Calculated properties

Cu1 Ga1 Ge2 P4 [I-4, tetragonal] | r2SCAN+rVV10 | volume per atom: 19.2 Å³/atom